First-principles data

[PBEsol] ZnCuTiMg (No. 216), at p = 15 GPa (remark: without LO-TO splitting): highest-frequency Γ mode without LO–TO splitting = 345 cm^-1
[PBEsol] Ti3Se (Cmcm), on the lattice of Ti3S (remark: without LO-TO splitting): highest-frequency Γ mode without LO–TO splitting = 360 cm^-1
[TASK] GaAlBSb3 (C2221): CBM effective mass = 0.17 m₀
[r²SCAN] BiLuO₄ (No. 15): volume per atom = 13 Å³/atom
[PBEsol] GaSbO4 (P2/c): theoretical band gap Eg = 1.4 eV
[LDA] AlCu₂Pt (No. 10): E_form = -0.4 eV atom⁻¹
[rVV10] PtHf₂Se₃STe₂ (No. 8) (remark: without LO-TO splitting): highest-frequency Γ mode without LO–TO splitting = 340 cm^-1
[PET-OMat-S+D3(BJ) (machine-learned potential)] PSeCl (No. 156): K0 = 27 GPa
[r²SCAN] InLu₂F₇ (No. 65): reciprocal of the direction-averaged inverse hole effective mass = 3.729 m₀, highest Γ-point phonon frequency of the simulation cell = 525.7 cm^-1
[PBEsol] Ga₂Au₂Ba (No. 139): lowest zone-centre optic mode frequency (negative when imaginary) = 58.89 cm^-1
[r²SCAN+rVV10] W₃Ti (No. 123): volume per atom = 16 Å³/atom
[r²SCAN+SOC] Cd2SnSiP4 (I-42m) (remark: doubtful): reciprocal of the direction-averaged inverse hole effective mass = 0.224 m₀